First-principles data

formula  symmetry  system  method  calculated minimum direct band gap [eV]
hexagonal Ga₂CuAuO₄  P6̄m2  under 4 GPa pressure  HSE06  2.784
rhombohedral AlAuSe₂  R3̄m  lattice parameters set to AuAlS₂ values  HSE03+SOC  2.519